* gas-phase reaction SiH3Cl → SiH2 + HCl: ωB97M(2)//ωB97M-V (remark: not checked against measurements; the saddle lies below the separated products) single-step enthalpy barrier at 298 K 310.4 kJ mol⁻¹
* the gas-phase reaction Si(CH3)2(N(CH3)2)2 + cyclo[OSiH2OSiH2] → Si(CH3)2(N(CH3)2)(OSiH2OSiH2N(CH3)2), second reactant: a molecular model of a siloxane ring of two Si; surface modeled: silica: PW6B95-D3(BJ)//ωB97X-D3(BJ) (remark: not checked against measurements) activation enthalpy at 298 K relative to the separated reactants on the singlet surface 0.2 kJ mol⁻¹
* gas-phase reaction MoOF4 + SiH(OSiH3)3 → MoO(Si(OSiH3)3)F3 + HF, second reactant: a molecular model of a hydride; surface modeled: silica: PW6B95-D3(BJ)//ωB97X-D3(BJ) (remark: not checked against measurements; another of the model's groups binds in the highest saddle, which may lie too low) activation enthalpy at 298 K relative to the separated reactants on the singlet surface 144.2 kJ mol⁻¹
* the gas-phase reaction Te(NHMe)2 → TeH(NHMe) + HN=CH2: ωB97M-V//PBE0-D3(BJ) (remark: not checked against measurements) single-step enthalpy barrier at 298 K 211.7 kJ mol⁻¹, one-step activation free energy at 298 K and 1 bar 212 kJ mol⁻¹, one-step activation free energy at 500 K and 1 bar 212 kJ mol⁻¹, one-step activation free energy at 700 K and 1 bar 212 kJ mol⁻¹
* RhCl(CO)$_2$ + N$_2$O → RhOCl(CO)$_2$ + N$_2$ (O transfer, gas phase): PW6B95-D3(BJ)//ωB97X-D3(BJ) (remark: the same calculation in ωB97M-V missed its lab check on activation energies) activation enthalpy at 298 K relative to the separated reactants on the singlet surface 121.9 kJ mol⁻¹
* the gas-phase reaction SiF2(CH3)2 → SiF(CH2)(CH3) + HF: r2SCAN+rVV10//PBE0-D3(BJ) (remark: the same calculation in ωB97M-V missed its lab check on main-group barriers; the saddle lies below the separated products) single-step activation enthalpy at 298 K 363.2 kJ mol⁻¹
* gas-phase reaction InMe2(OiPr) + NH3 → InMe2(NH2) + iPrOH: ωB97M-V//PBE0-D3(BJ) (remark: not checked against measurements; the saddle lies below the separated products; the reactants first form a complex; the barrier from the reactants' complex may be much higher) apparent enthalpy barrier of the single step at 298 K, relative to infinitely separated reactants -32.2 kJ mol⁻¹, one-step Gibbs free energy barrier at 298 K and 1 bar relative to the separated reactants 17 kJ mol⁻¹, one-step Gibbs free energy barrier at 500 K and 1 bar relative to the separated reactants 50 kJ mol⁻¹, one-step Gibbs free energy barrier at 700 K and 1 bar relative to the separated reactants 82 kJ mol⁻¹
* the gas-phase reaction Hf(NEt2)4 + NH3 → Hf(NH2)(NEt2)3 + HNEt2: ωB97M-V//PBE0-D3(BJ) (remark: not checked against measurements; the barrier from the reactants' complex may be much higher) apparent enthalpy barrier of the single step at 298 K, relative to infinitely separated reactants 15.4 kJ mol⁻¹, one-step Gibbs free energy barrier at 298 K and 1 bar relative to the separated reactants 66 kJ mol⁻¹, one-step Gibbs free energy barrier at 500 K and 1 bar relative to the separated reactants 99 kJ mol⁻¹, one-step Gibbs free energy barrier at 700 K and 1 bar relative to the separated reactants 132 kJ mol⁻¹
* MoCl$_4$ + N$_2$O → MoOCl$_4$ + N$_2$ (O transfer, gas phase): CCSD(T)//ωB97X-D3(BJ) (remark: the same calculation in ωB97M-V missed its lab check on activation energies; a large T1 diagnostic; its basis overbinds saddles with such heavy atoms, so the barrier is probably too low) H(TS) − H(separated reactants) at 298 K on the triplet (S = 1) surface 134.6 kJ mol⁻¹
* gas-phase reaction InEt2(hmds) + HF → InEtF(hmds) + C2H6, hmds: bis(trimethylsilyl)amido: r2SCAN-D4//PBE0-D3(BJ) (remark: not checked against measurements; the barrier from the reactants' complex may be much higher) apparent enthalpy barrier of the single step at 298 K, relative to infinitely separated reactants -3.8 kJ mol⁻¹
* gas-phase reaction AsCl3 + HF → AsFCl2 + HCl: r2SCAN-D4//PBE0-D3(BJ) (remark: not checked against measurements; the barrier from the reactants' complex may be much higher) apparent enthalpy barrier of the single step at 298 K, relative to infinitely separated reactants 84.5 kJ mol⁻¹
* gas-phase reaction Se(tBu)2 → SeH(tBu) + Me2C=CH2: ωB97M(2)//PBE0-D3(BJ) (remark: not checked against measurements) single-step enthalpy barrier at 298 K 229.2 kJ mol⁻¹